Calculated properties

Task: estimate the HSE06+D3 result for C16H8N2 in P-1 (at p = 2 GPa).
Answer: computed band gap 1.95 eV

Task: estimate the HSE06+D3 result for Bi4Se3Te3 in R3m.
Answer: computed band gap 0.65 eV

Q: What does HSE06 give for MoS6SrW in C2?
A: The computed band gap is 1.18 eV.

Task: estimate the PBEsol+DMFT result for LaMoO4 in C2/c.
Answer: computed band gap 0.00 eV

Task: estimate the PBEsol result for AsIn4PSb2 in I-4 (shear strain of +2.25% between the [001] and [110] directions).
Answer: computed band gap 0.00 eV

Q: What does HSE06 give for GeMo3Nb3Sn in R3?
A: The computed band gap is 0.00 eV.

Q: What does r2SCAN give for AgBaHfKS4 in P-42c?
A: The computed band gap is 1.98 eV.

In experiments on SnO (P4/nmm), the band gap is 0.7 eV (indirect, optical absorption).
Task: estimate the r²SCAN+rVV10 result for SnO in Cmc21.
Answer: computed band gap 1.65 eV

Task: estimate the PBEsol result for AgCu4Ni2 in Imm2.
Answer: computed band gap 0.00 eV

Experimentally, Nb2O5 (phase not stated) has a band gap of 3.4 eV (n-type).
Q: What does HSE06 give for N-Nb2O5 in C2/m ((001) plane strained biaxially by -3.6%, remaining dimensions unchanged)?
A: The computed band gap is 3.44 eV.

Task: estimate the HSE06 result for Bi3SbTe6 in R3m (in the Bi3AsTe6 lattice).
Answer: computed band gap 0.65 eV

Q: What does HSE06 give for LuMn6Se8 in Fm-3m (ε_[111] = +1%, uniaxial) (remark: not the ground state)?
A: The computed band gap is 0.00 eV.

Task: estimate the r2SCAN result for CrSn12 in Im-3.
Answer: computed band gap 0.00 eV

Q: What does GW (G0W0@PBE) give for LiNO3 in R-3c?
A: The computed band gap is 6.75 eV.

Q: What does r2SCAN give for HgPb3Se4 in P4/mmm?
A: The computed band gap is 0.00 eV.

Q: What does HSE06 give for CuNa5O2Te in P4/mmm (shear strain of +2.4% between the [100] and [001] directions)?
A: The computed band gap is 2.71 eV.

Q: What does GW (G0W0@r²SCAN) give for C20H18N4 in P-1?
A: The computed band gap is 3.68 eV.

Q: What does r²SCAN50 give for C2Mg in P4_2/mnm ((110) plane strained biaxially by +1.5%, remaining dimensions unchanged)?
A: The computed band gap is 6.62 eV.

Task: estimate the TASK result for Sc2ZrPd in P4/mmm.
Answer: computed band gap 0.00 eV

Task: estimate the LDA result for Cu3Ga4PdY2 in P-4m2.
Answer: computed band gap 0.00 eV

Task: estimate the r²SCAN+SOC result for IrPtAg2Al4 in P4mm (+3% uniaxial strain along [100], other dimensions held).
Answer: computed band gap 0.00 eV

Task: estimate the PBEsol+DMFT result for thortveitite-type O7V2Zn2.
Answer: computed band gap 2.70 eV

Q: What does HSE12s give for Cr2Se2ClI in Pmm2 (+2% biaxial strain in the (001) plane)?
A: The computed band gap is 1.13 eV.

Q: What does r²SCAN+D3(BJ) give for Sn3Si6C in Imm2 (+1% biaxial strain in the (001) plane)?
A: The computed band gap is 0.00 eV.